Simulation summary

With r2SCAN, we obtain for tetragonal CoIr<sub>2</sub>V (P4/mmm) a log moment slope with log volume of 4.28 and a hydrostatic bulk modulus of 277 GPa. With r2SCAN, we obtain for tetragonal Al<sub>5</sub>FeNi<sub>4</sub> (P4/mmm) a log moment slope with log volume of 1.98 and a hydrostatic bulk modulus of 157 GPa. With r2SCAN, we obtain for Hf5TiRu4 (P4/mmm) a log moment slope with log volume of 0.14 and a hydrostatic bulk modulus of 169 GPa. With r2SCAN, we obtain for tetragonal AlMg<sub>4</sub>Y<sub>5</sub> (P4/mmm) a log moment slope with log volume of -0.69 and a hydrostatic bulk modulus of 47.5 GPa. With r2SCAN, we obtain for Mg2Co3Ga (R-3m) a log moment slope with log volume of 0.66 and a hydrostatic bulk modulus of 116 GPa. Calculations on A-site-ordered perovskite Cu<sub>3</sub>Mn<sub>4</sub>O<sub>12</sub>Y (Im-3) with r2SCAN+U yield a log moment slope with log volume of 0.75 and a hydrostatic bulk modulus of 220 GPa. Calculations on tetragonal VZn<sub>8</sub> (I4/mmm) with r2SCAN yield a log moment slope with log volume of 1.80 and a hydrostatic bulk modulus of 94.2 GPa. Calculations on BaCoGe2 (Cmcm) with r2SCAN yield a log moment slope with log volume of 1.00 and a hydrostatic bulk modulus of 54.7 GPa. Calculations on MnCrSe4 (P2/m) with r2SCAN+rVV10 yield a log moment slope with log volume of 0.47 and a hydrostatic bulk modulus of 40.6 GPa. With r2SCAN, we obtain for tetragonal CuMgSc<sub>4</sub> (P4/mmm) a log moment slope with log volume of -0.20 and a hydrostatic bulk modulus of 59.5 GPa. With r2SCAN, we obtain for hexagonal CuEuP (P6<sub>3</sub>/mmc) a log moment slope with log volume of 0.03 and a hydrostatic bulk modulus of 78.1 GPa. Calculations on Co2Ni (Pnma) with r2SCAN yield a log moment slope with log volume of 0.52 and a hydrostatic bulk modulus of 215 GPa.